water attack on the Si-O bond of the PSG model cluster Si(OH)₃-OPO(OH)₂, aided by H₃PO₄, in aqueous solution, cleaving that bond, 3 added explicit waters, c(etchant) = 1 mol/L, along the associative path | ωB97M-V/SMD//B3LYP-D4 (remark: this method missed its lab check) | electronic energy of the reactant complex relative to the separated reactants: -83.3 kJ/mol
clean (101)-oriented anatase-type TiO₂ surface, surface O atom (bonded to 2 Ti, and to Ta of the adsorbate; level with the adsorbate-free surface's top heavy atom; one of 2 alike) beside the adsorbed product of the step Ta(NMe2)5 → Ta(NMe2)4* + NMe2*, surface coverage 0.86 nm⁻² | HSE06 ΔSCF on r²SCAN+rVV10 geometries (remark: its lab check passed, but had no case like this; the product may have lower forms) | core-level O 1s binding energy (from the vacuum level of the adsorbate-free surface, calibrated to one measured line): 535.86 eV | core-level O 1s binding-energy shift (relative to the substrate's own line): 0.22 eV
Si0.5Ge0.5(100)-(2×1), with one Cl on each dimer atom, etch step H(g) → H (on the site's neighbour Ge), with the surface's Si-Ge parted (the first reaction of H• near the Si-Ge back bond of (*Ge)2SiCl2; once the site has reacted with 1 Cl2), near the site: one Ge that starts bonded to Si at 2.37, Si at 2.39, Si at 2.42 and Ge at 2.47 Å, 1.22 nm² cell | transition-state theory on r²SCAN+rVV10 (remark: this method missed its lab check on barriers; another bond may react more easily; includes the strain of a crowded layer; one random arrangement of the alloy; semilocal DFT tends to lower or remove radicals' barriers; the saddle may be that of another motion) | log10 of the rate of crossing the barrier in s⁻¹ (from the gas at 1 Torr, per free site, 25 °C): 5.5 | log10 of the rate of crossing the barrier in s⁻¹ (from the gas at 1 Torr, per free site, 250 °C): 5.4 | log10 of the rate of crossing the barrier in s⁻¹ (from the gas at 1 Torr, per free site, 600 °C): 5.3
gaseous GeF4(NCMe), name: (acetonitrile)tetrafluorogermanium | binary-encounter-Bethe (BEB) theory on G0W0 levels//ωB97X-D3(BJ) (remark: this method missed its lab check) | peak total electron-impact ionization cross section: 13.1 Å²
amorphous Ga-Zn oxide (Ga:Zn = 1:2), O atom (neighbours Zn at 1.83 Å (which has 3 O), Zn at 1.90 Å (4 O), Zn at 1.98 Å (4 O); 2.98 Å from the defect) at an O vacancy (charge +2; the missing O was bonded to 4 Zn; nearest metals Zn at 1.9 Å, Zn at 2.1 Å, Zn at 2.4 Å, Zn at 3.0 Å and Zn at 3.3 Å) | HSE06 ΔSCF on r²SCAN geometries (remark: not checked against measurements; a learned potential made the glass; without the cell's charged background, about 0.2 eV higher per unit of positive charge) | core-level O 1s binding-energy shift (relative to its element's mean in the defect-free film): -0.78 eV
surface-bound Al(CH₃) on the (100) facet of rhodium, slab cell with a surface area of 1.16 nm² | rev-vdW-DF2 (remark: at best metastable in rev-vdW-DF2; a forced packing, past saturation) | work function (11.2 per nm²): 4.73 eV | mean Bader charge per adsorbate (11.2 per nm²): 1.30 e | work function (12.0 per nm²): 4.24 eV | mean Bader charge per adsorbate (12.0 per nm²): 1.32 e
bare rutile GeO2(110), ordered monolayer of the phosphonic acid C12H27O3P (R-PO(OH)2 → RPO3H* + H*, R = dodecyl, H* on a surface anion) | optB88-vdW on rev-vdW-DF2 geometries (remark: this kind of calculation missed its lab check; sensitive to the slab's thickness; at one density or more, not every molecule is bonded to the surface; at one density or more, a proton has passed between the heads, so the equation gives their average form) | packing density with the lowest energy per molecule (out of 2.8, 3.74 and 4.2): 2.80 molecules/nm²
reaction cyclo[C(CH)CCCHCH]* → CHCCHCHCC* on Al-terminated D023-ZrAl3(110) | RPBE//rev-vdW-DF2 | activation barrier from the adsorbed reactant: 1.57 eV